DFT results

When antipolar orthorhombic (Pbca) Hf0.5Zr0.5O2 with Sc on 12.5% of the cation sites and Nb on 12.5% of the cation sites (stress-free, one quasi-random Hf12Zr12Sc4Nb4O64 cell) is calculated with r2SCAN+rVV10, the effective coordination number around Nb is 6.6, the average bond length lav of Nb is 2.047 Å, the effective coordination number around O is 3.4 and the average bond length lav of O is 2.123 Å.

When Hf₀.₅Zr₀.₅O₂:La,Nb (12.5 and 12.5 cat%, respectively) in the monoclinic P21/c phase (stress-free, Hf₁₂Zr₁₂La₄Nb₄O₆₄ SQS supercell, one configuration) is calculated with r2SCAN+rVV10, the effective coordination number around Nb is 5.8, the average bond length lav of Nb is 2.018 Å, the effective coordination number around O is 3.2 and the average bond length lav of O is 2.132 Å.